Calculated properties

HfZrS₃Te [P-3m1] | rVV10 | mean density of states in a window of roughly ±0.4 eV centred on EF: 0.305 states/eV per atom